* Si0.75Ge0.25 grown pseudomorphically on Si(001), Ge atom (bonded to 4 Si at 2.39 to 2.42 Å; 3.8 Å from the defect's centre; 6.2 Å into the Si0.75Ge0.25 from the other interface) at a Ge vacancy (charge -1; spin moment 1 μB; 7.6 Å into the Si0.75Ge0.25 from the interface) in a stack: PBEsol ΔSCF on HSE06 geometries (remark: atoms' shifts narrowly missed their lab check; one small model of the interface) Ge 2p chemical shift due to initial-state effects, relative to the same atom in the defect-free system -0.24 eV, final-state (screening) contribution to the Ge 2p binding energy shift relative to the same atom in the defect-free structure -0.06 eV